Simulation summary

We ran PET-OMat-S (machine-learned potential) on AuAg₄In (No. 65) and found that its G_VRH is 20.51 GPa, its Hill Young's modulus EH is 57.00 GPa, its VRH Poisson's ratio is 0.390, its longitudinal wave velocity of the polycrystalline aggregate is 3.196 km/s, its vt (polycrystal) is 1.360 km/s and its Debye temperature from elastic constants is 172.9 K.
When Mn4Rh4Ir3RuSi4 (P-43m) is calculated with MACE-MPA-0 (machine-learned potential), the G_VRH is 62.76 GPa, the Hill Young's modulus EH is 172.6 GPa, the single-crystal elastic constant C11 is 274.6 GPa, the single-crystal elastic constant C12 is 208.7 GPa, the single-crystal elastic constant C44 is 96.41 GPa and the VRH Poisson's ratio is 0.375.
When LuRu₂GeSi (No. 107) is calculated with SevenNet-0 (machine-learned potential), the G_VRH is 37.81 GPa, the Hill Young's modulus EH is 104.5 GPa, the single-crystal elastic constant C11 is 208.9 GPa, the single-crystal elastic constant C12 is 115.2 GPa, the single-crystal elastic constant C13 is 116.5 GPa and the single-crystal elastic constant C33 is 212.8 GPa.
We ran MACE-MPA-0 (machine-learned potential) on Ag₇Ga (No. 69) and found that its G_VRH is 19.02 GPa, its Hill Young's modulus EH is 52.66 GPa, its VRH Poisson's ratio is 0.384, its longitudinal wave velocity of the polycrystalline aggregate is 3.247 km/s, its vt (polycrystal) is 1.407 km/s and its Debye temperature from elastic constants is 181.2 K.
We ran MACE-MPA-0 (machine-learned potential) on CeCuPO (R-3m) and found that its G_VRH is 59.55 GPa, its Hill Young's modulus EH is 152.8 GPa, its single-crystal elastic constant C11 is 184.0 GPa, its single-crystal elastic constant C12 is 70.57 GPa, its single-crystal elastic constant C13 is 84.27 GPa and its single-crystal elastic constant C33 is 217.5 GPa.
When Sc3Sb2Te (P63/mmc) is calculated with MACE-MPA-0 (machine-learned potential), the G_VRH is 39.96 GPa, the Hill Young's modulus EH is 98.87 GPa, the single-crystal elastic constant C11 is 104.0 GPa, the single-crystal elastic constant C12 is 33.98 GPa, the single-crystal elastic constant C13 is 46.43 GPa and the single-crystal elastic constant C33 is 103.2 GPa.
We ran MACE-MPA-0 (machine-learned potential) on Hf₂FeIr (No. 123) and found that its G_VRH is 56.12 GPa, its Hill Young's modulus EH is 150.3 GPa, its single-crystal elastic constant C11 is 238.5 GPa, its single-crystal elastic constant C12 is 92.01 GPa, its single-crystal elastic constant C13 is 130.4 GPa and its single-crystal elastic constant C33 is 217.6 GPa.
We ran PET-OMat-S (machine-learned potential) on V4Mo3Rh (P4/mmm) and found that its G_VRH is 61.62 GPa, its Hill Young's modulus EH is 168.7 GPa, its single-crystal elastic constant C11 is 329.9 GPa, its single-crystal elastic constant C12 is 169.0 GPa, its single-crystal elastic constant C13 is 144.0 GPa and its single-crystal elastic constant C33 is 350.1 GPa.
We ran hybrid DFT (HSE06) on W₅Mn₃ (No. 139) (remark: doubtful) and found that its G_VRH is 72.38 GPa, its Hill Young's modulus EH is 192.9 GPa, its single-crystal elastic constant C11 is 295.7 GPa, its single-crystal elastic constant C12 is 128.8 GPa, its single-crystal elastic constant C13 is 148.7 GPa and its single-crystal elastic constant C33 is 281.0 GPa.
When NbWSi₃C₅ (No. 156) is calculated with SevenNet-l3i5 (machine-learned potential), the G_VRH is 56.54 GPa, the Hill Young's modulus EH is 153.8 GPa, the single-crystal elastic constant C11 is 270.5 GPa, the single-crystal elastic constant C12 is 115.3 GPa, the single-crystal elastic constant C13 is 123.1 GPa and the single-crystal elastic constant C33 is 418.0 GPa.
When PtCo₂Ni₉ (No. 123) (at 4 gigapascals) is calculated with EAM (force field), the G_VRH is 80.93 GPa, the Hill Young's modulus EH is 214.8 GPa, the single-crystal elastic constant C11 is 268.1 GPa, the single-crystal elastic constant C12 is 178.5 GPa, the single-crystal elastic constant C13 is 178.0 GPa and the single-crystal elastic constant C33 is 258.9 GPa.
We ran PET-OMat-S (machine-learned potential) on Co5GaAs (P4/mmm) and found that its G_VRH is 52.10 GPa, its Hill Young's modulus EH is 141.7 GPa, its single-crystal elastic constant C11 is 253.7 GPa, its single-crystal elastic constant C12 is 92.71 GPa, its single-crystal elastic constant C13 is 158.1 GPa and its single-crystal elastic constant C33 is 192.9 GPa.
We ran PET-OMat-S (machine-learned potential) on Ta₅Sn₂C₃ (No. 166) and found that its G_VRH is 86.32 GPa, its Hill Young's modulus EH is 224.0 GPa, its single-crystal elastic constant C11 is 280.4 GPa, its single-crystal elastic constant C12 is 100.2 GPa, its single-crystal elastic constant C13 is 152.9 GPa and its single-crystal elastic constant C33 is 296.9 GPa.
When GeSi11 (P31m) is calculated with GFN1-xTB (tight binding), the G_VRH is 43.29 GPa, the Hill Young's modulus EH is 110.4 GPa, the single-crystal elastic constant C11 is 146.9 GPa, the single-crystal elastic constant C12 is 53.94 GPa, the single-crystal elastic constant C13 is 41.73 GPa and the single-crystal elastic constant C33 is 167.4 GPa.
When CdIn4P4S (R3m) is calculated with PET-OMat-S (machine-learned potential), the G_VRH is 27.86 GPa, the Hill Young's modulus EH is 71.88 GPa, the single-crystal elastic constant C11 is 100.3 GPa, the single-crystal elastic constant C12 is 38.44 GPa, the single-crystal elastic constant C13 is 31.91 GPa and the single-crystal elastic constant C33 is 108.5 GPa.
When BaZnGe2O6 (R-3) is calculated with rigid-ion Morse (force field), the G_VRH is 41.92 GPa, the Hill Young's modulus EH is 109.3 GPa, the single-crystal elastic constant C11 is 269.1 GPa, the single-crystal elastic constant C12 is 90.40 GPa, the single-crystal elastic constant C13 is 21.12 GPa and the single-crystal elastic constant C33 is 120.6 GPa.